Computed values

formula & symmetry & system & functional & remark & result \\
\hline
molybdenum mononitride & Pnma, No. 62 & migration of the Br interstitial, Br on the N site with that atom kicked out in the ground state, along the fastest diffusion direction, [010], at 1 bar Br$_{2}$, assuming a dilute solution and no compound formation & r2SCAN+rVV10 + harmonic transition-state theory on rescaled r2SCAN geometries and vibrations & not checked against measurements; the defect's cell may have distorted, which slightly raises its energy; the small cell strains the interstitial, raising its energy; the small cell strains the saddle, raising its energy; the barrier along one axis is at rougher settings; one hop wasn't confirmed by a DFT saddle, so a barrier may be higher; a lower path may have been missed & log10 of the permeability in atoms/(m s) (100 °C) -156.3; log10 of the permeability in atoms/(m s) (400 °C) -79.3; log10 of the permeability in atoms/(m s) (800 °C) -43.5 \\
gold & Fm$\bar{3}$m, No. 225 & migration of the C interstitial, P_CH$_{4}$ = P_H$_{2}$ = 1 bar, hypothetical dilute solution with compound formation suppressed & r2SCAN+rVV10 + harmonic transition-state theory on rescaled r2SCAN geometries and vibrations & the same calculation in r2SCAN missed its lab check on diffusivities & log10 of the permeability in atoms/(m s) (100 °C) -48.8; log10 of the permeability in atoms/(m s) (400 °C) -14.5; log10 of the permeability in atoms/(m s) (800 °C) 1.6 \\
IrAl intermetallic & Pm$\bar{3}$m, No. 221 & migration of the I interstitial, P_HI = P_H$_{2}$ = 1 bar, hypothetical dilute solution with compound formation suppressed & r2SCAN+rVV10 + harmonic transition-state theory on rescaled r2SCAN geometries and vibrations & not checked against measurements; the real crystal is probably full of vacancies, unlike this ideal one; the small cell strains the interstitial, raising its energy; the small cell strains the saddle, raising its energy & log10 of the permeability in atoms/(m s) (100 °C) -194.1; log10 of the permeability in atoms/(m s) (400 °C) -100.1; log10 of the permeability in atoms/(m s) (800 °C) -56.4 \\
WN & Pm-3m & Cl migration by the interstitial mechanism, at rest Cl takes a site of N and pushes that atom out, under 1 bar each of HCl and H2, as if the solution stayed dilute and no compound formed & RPBE + harmonic transition-state theory on rescaled r2SCAN geometries and vibrations & not checked against measurements; the lowest interstitial has a host atom off its site, which may take a high barrier to reach; in the undisturbed crystal it would dissolve less, bind to vacancies much more strongly and perhaps move faster; one saddle of the network is mostly a move of host atoms, with an assumed prefactor; a lower path may have been missed & log10 of the permeability in atoms/(m s) (100 °C) -113.5; log10 of the permeability in atoms/(m s) (400 °C) -55.6; log10 of the permeability in atoms/(m s) (800 °C) -28.7 \\
NiSi & Pnma & P migration by the interstitial mechanism, at rest P takes a site of Si and pushes that atom out, in the fastest direction, along [010], under 1 bar of P2, as if the solution stayed dilute and no compound formed & r2SCAN + harmonic transition-state theory & not checked against measurements; the lowest interstitial has a host atom off its site, which may take a high barrier to reach; in the undisturbed crystal it would dissolve less, bind to vacancies much more strongly and perhaps move faster; one saddle of the network is mostly a move of host atoms, with an assumed prefactor; reaching this path from the most stable site may cost more & log10 of the permeability in atoms/(m s) (100 °C) -29.7; log10 of the permeability in atoms/(m s) (400 °C) -8.9; log10 of the permeability in atoms/(m s) (800 °C) 0.9 \\
wolfram & Pm$\bar{3}$n, No. 223 & migration of the C interstitial, P_CH$_{4}$ = P_H$_{2}$ = 1 bar, hypothetical dilute solution with compound formation suppressed & r2SCAN + harmonic transition-state theory & this method missed its lab check on diffusivities & log10 of the permeability in atoms/(m s) (100 °C) -21.7; log10 of the permeability in atoms/(m s) (400 °C) 0.4; log10 of the permeability in atoms/(m s) (800 °C) 10.9 \\
rhodium monosilicide & Pnma, No. 62 & migration of the Cl interstitial, Cl on the Si site with that atom kicked out in the ground state, along the fastest diffusion direction, [010], at 1 bar Cl$_{2}$, assuming a dilute solution and no compound formation & PBEsol + harmonic transition-state theory on rescaled r2SCAN geometries and vibrations & not checked against measurements; the small cell strains the saddle, raising its energy; one hop wasn't confirmed by a DFT saddle, so a barrier may be higher & log10 of the permeability in atoms/(m s) (100 °C) -63.3; log10 of the permeability in atoms/(m s) (400 °C) -27.2; log10 of the permeability in atoms/(m s) (800 °C) -10.4 \\
titanium(IV) carbide & Fm$\bar{3}$m, No. 225 & migration of the F interstitial, F replacing C at rest, the C atom kicked out, gas reference HF and H$_{2}$ at 1 bar each, dilute, no compounds formed & r2SCAN + harmonic transition-state theory & not checked against measurements; one saddle of the network is mostly a move of host atoms, with an assumed prefactor; a lower path may have been missed & log10 of the permeability in atoms/(m s) (100 °C) -69.8; log10 of the permeability in atoms/(m s) (400 °C) -30.1; log10 of the permeability in atoms/(m s) (800 °C) -11.6 \\
Ta & Im-3m & Ar migration by the interstitial mechanism, under 1 bar of Ar, as if the solution stayed dilute and no compound formed & PBEsol + harmonic transition-state theory on rescaled r2SCAN geometries and vibrations & not checked against measurements & log10 of the permeability in atoms/(m s) (100 °C) -108.3; log10 of the permeability in atoms/(m s) (400 °C) -53.2; log10 of the permeability in atoms/(m s) (800 °C) -27.7 \\
dinickel silicide & Pnma, No. 62 & migration of the Ar interstitial, kick-out ground state (Ar replacing Si), along [010], the fastest direction, Ar partial pressure 1 bar, assuming infinite dilution and no compound & r2SCAN+rVV10 + harmonic transition-state theory on rescaled r2SCAN geometries and vibrations & not checked against measurements; the whole cell distorts with the interstitial, so it may depend much on the cell's size; the small cell strains the interstitial, raising its energy; the small cell strains the saddle, raising its energy; one hop wasn't confirmed by a DFT saddle, so a barrier may be higher; a lower path may have been missed; reaching this path from the most stable site may cost more & log10 of the permeability in atoms/(m s) (100 °C) -147.2; log10 of the permeability in atoms/(m s) (400 °C) -74.9; log10 of the permeability in atoms/(m s) (800 °C) -41.4 \\
RuO2 & P42/mnm & P migration by the interstitial mechanism, in the fastest direction, within the (001) plane, under 1 bar each of PH3 and H2, as if the solution stayed dilute and no compound formed & RPBE + harmonic transition-state theory on rescaled r2SCAN geometries and vibrations & not checked against measurements; run without spin, though r2SCAN would give the crystal moments; one saddle of the network is mostly a move of host atoms, with an assumed prefactor; a lower path may have been missed & log10 of the permeability in atoms/(m s) (100 °C) -5.3 \\
hafnium metal & P6$_{3}$/mmc, No. 194 & migration of the C interstitial, along the fastest axis, almost isotropic, CH$_{4}$ and H$_{2}$ partial pressures of 1 bar each, dilute-solution approximation, compound formation neglected & r2SCAN + harmonic transition-state theory & this method missed its lab check on diffusivities; beyond the dilute limit, so only a formal value & log10 of the permeability in atoms/(m s) (100 °C) 5.5; log10 of the permeability in atoms/(m s) (400 °C) 15.7; log10 of the permeability in atoms/(m s) (800 °C) 20.6 \\
titanium monosilicide & Pnma, No. 62 & migration of the S interstitial, along the fastest direction [010], p(S$_{2}$) = 1 bar, assuming a dilute solution and no compound formation & RPBE + harmonic transition-state theory on rescaled r2SCAN geometries and vibrations & not checked against measurements & log10 of the permeability in atoms/(m s) (100 °C) -35.5; log10 of the permeability in atoms/(m s) (400 °C) -12.0; log10 of the permeability in atoms/(m s) (800 °C) -1.1 \\
NiSi2 & Fm-3m & F migration by the interstitial mechanism, under 1 bar each of HF and H2, as if the solution stayed dilute and no compound formed & r2SCAN+rVV10 + harmonic transition-state theory on rescaled r2SCAN geometries and vibrations & not checked against measurements & log10 of the permeability in atoms/(m s) (100 °C) -27.0; log10 of the permeability in atoms/(m s) (400 °C) -6.9; log10 of the permeability in atoms/(m s) (800 °C) 2.6 \\
titanium aluminum nitride Ti$_{2}$AlN & P6$_{3}$/mmc, No. 194 & migration of the B interstitial, along the fastest axis, parallel to the (001) plane, B$_{2}$H$_{6}$ and H$_{2}$ partial pressures of 1 bar each, dilute-solution approximation, compound formation neglected & PBEsol + harmonic transition-state theory on rescaled r2SCAN geometries and vibrations & not checked against measurements; beyond the dilute limit, so only a formal value & log10 of the permeability in atoms/(m s) (400 °C) 12.8; log10 of the permeability in atoms/(m s) (800 °C) 18.3 \\
HfN & Fm-3m & Br migration by the interstitial mechanism, at rest Br takes a site of N and pushes that atom out, under 1 bar each of HBr and H2, as if the solution stayed dilute and no compound formed & r2SCAN + harmonic transition-state theory & not checked against measurements; the small cell strains the interstitial, raising its energy; the small cell strains the saddle, raising its energy & log10 of the permeability in atoms/(m s) (100 °C) -163.7; log10 of the permeability in atoms/(m s) (400 °C) -83.3; log10 of the permeability in atoms/(m s) (800 °C) -46.0 \\
scandium trialuminide & Pm$\bar{3}$m, No. 221 & migration of the Br interstitial, Br_Al at rest (Al ejected), p(Br$_{2}$) = 1 bar, infinite dilution, compound formation suppressed & r2SCAN + harmonic transition-state theory & not checked against measurements; the small cell strains the saddle, raising its energy & log10 of the permeability in atoms/(m s) (100 °C) -60.6; log10 of the permeability in atoms/(m s) (400 °C) -25.8; log10 of the permeability in atoms/(m s) (800 °C) -9.6 \\
VC & Fm-3m & O migration by the interstitial mechanism, at rest O takes a site of C and pushes that atom out, under 1 bar of O2, as if the solution stayed dilute and no compound formed & PBEsol + harmonic transition-state theory on rescaled r2SCAN geometries and vibrations & not checked against measurements; run without spin, though r2SCAN would give the crystal moments; a lower path may have been missed & log10 of the permeability in atoms/(m s) (100 °C) -36.6; log10 of the permeability in atoms/(m s) (400 °C) -12.0; log10 of the permeability in atoms/(m s) (800 °C) -0.5 \\
tantalum(III) nitride & P$\bar{6}$2m, No. 189 & migration of the Br interstitial, in its stable configuration Br displaces N and occupies its site, along [001], where diffusion is fastest, HBr and H$_{2}$ partial pressures of 1 bar each, dilute limit assumed, compound formation neglected & r2SCAN + harmonic transition-state theory & not checked against measurements; the small cell strains the interstitial, raising its energy; the small cell strains the saddle, raising its energy; one saddle of the network is mostly a move of host atoms, with an assumed prefactor; a lower path may have been missed & log10 of the permeability in atoms/(m s) (100 °C) -163.5; log10 of the permeability in atoms/(m s) (400 °C) -83.0; log10 of the permeability in atoms/(m s) (800 °C) -45.7 \\
IrSi & Pnma & He migration by the interstitial mechanism, on the way He takes a site of Si and pushes that atom out, in the fastest direction, along [010], under 1 bar of He, as if the solution stayed dilute and no compound formed & r2SCAN + harmonic transition-state theory & not checked against measurements; the barrier within one plane is at rougher settings; one hop wasn't confirmed by a DFT saddle, so a barrier may be higher & log10 of the permeability in atoms/(m s) (100 °C) -45.2; log10 of the permeability in atoms/(m s) (400 °C) -17.8; log10 of the permeability in atoms/(m s) (800 °C) -5.1 \\
tantalum nitride Ta$_{5}$N$_{6}$ & P6$_{3}$/mcm, No. 193 & migration of the F interstitial, along the fastest direction [001], p(F$_{2}$) = 1 bar, assuming a dilute solution and no compound formation & r2SCAN + harmonic transition-state theory & not checked against measurements; the real crystal is probably full of vacancies, unlike this ideal one; one saddle of the network is mostly a move of host atoms, with an assumed prefactor; beyond the dilute limit, so only a formal value & log10 of the permeability in atoms/(m s) (100 °C) -11.9 \\
moly disilicide & I4/mmm, No. 139 & migration of the S interstitial, along the fastest axis, parallel to the (001) plane, H$_{2}$S and H$_{2}$ partial pressures of 1 bar each, dilute-solution approximation, compound formation neglected & r2SCAN + harmonic transition-state theory & not checked against measurements & log10 of the permeability in atoms/(m s) (100 °C) -85.2; log10 of the permeability in atoms/(m s) (400 °C) -38.5; log10 of the permeability in atoms/(m s) (800 °C) -16.7 \\
cobalt monosilicide & P2$_{1}$3, No. 198 & migration of the Br interstitial, migrating bromine ejects and replaces a lattice cobalt atom, exposed to HBr and H$_{2}$ at 1 bar each, for a hypothetical dilute solution that forms no compound & RPBE + harmonic transition-state theory on rescaled r2SCAN geometries and vibrations & not checked against measurements; the small cell strains the interstitial, raising its energy; the small cell strains the saddle, raising its energy; one saddle of the network is mostly a move of host atoms, with an assumed prefactor; an unconverged hop may be higher & log10 of the permeability in atoms/(m s) (100 °C) -141.9; log10 of the permeability in atoms/(m s) (400 °C) -71.3; log10 of the permeability in atoms/(m s) (800 °C) -38.6 \\
platinum & Fm$\bar{3}$m, No. 225 & migration of the P interstitial, P_P2 = 1 bar, hypothetical dilute solution with compound formation suppressed & r2SCAN+rVV10 + harmonic transition-state theory on rescaled r2SCAN geometries and vibrations & not checked against measurements; run without spin, though r2SCAN would give the crystal moments; the small cell strains the saddle, raising its energy & log10 of the permeability in atoms/(m s) (800 °C) 14.5 \\